Simulation summary

DFT-PBE run on rhombohedral SrHfNi2Sb2 (R3m) finished: DOS within ~0.4 eV of E_F = 0.236 states/eV per atom
DFT (LDA) run on hexagonal NbWS4 (P-6m2), neutral interstitial oxygen, supercell of 24 atoms finished: DOS within ~0.4 eV of E_F = 0.295 states/eV per atom